Computed values

r²SCAN+rVV10 run on GaAl3Sb4 in P-43m finished: bulk modulus K = 57 GPa
DFT (r2SCAN) run on orthorhombic Cu2GeTeS2 in Cmc21, no. 36 finished: bulk modulus K = 70 GPa
DFT (r2SCAN) run on hexagonal Sm2RhGe3 in P6/mmm, no. 191 finished: bulk modulus K = 97 GPa
r²SCAN+rVV10 run on hexagonal LaIr3Ge2 in P6/mmm, no. 191 finished: bulk modulus K = 201 GPa
r²SCAN+rVV10 run on tetragonal Y3MgZn4 in P4/mmm, no. 123 finished: bulk modulus K = 65 GPa
r²SCAN+rVV10 run on monoclinic HgCN5H2 in P21/c, no. 14 finished: bulk modulus K = 30 GPa
DFT (r2SCAN) run on orthorhombic Gd11Ni4In9 in Cmmm, no. 65 finished: bulk modulus K = 67 GPa
r²SCAN+rVV10 run on defect chalcopyrite ZnGa2S4 in I-4, no. 82 finished: bulk modulus K = 54 GPa